Crystal	System	Theory	Remark	Rh 3d5/2 core-level binding energy (CLBE, Fermi-level reference, aligned to one measured peak) [eV]	ΔE_B(Rh 3d5/2) relative to the substrate line [eV]	Rh 3d5/2 initial-state shift vs. the substrate line [eV]	ΔBE_final(Rh 3d5/2) vs. substrate peak [eV]
bare Rh(111) surface	surface Rh atom (bonded to 9 Rh, and to O of the adsorbate; 0.1 Å above the adsorbate-free surface's top heavy atom; one of 3 alike) beside intact adsorbed O3, coverage 1.01 per nm²	r²SCAN ΔSCF on r²SCAN+rVV10 geometries	at best metastable, as a reacted form is lower	307.29	0.07	-0.06	0.13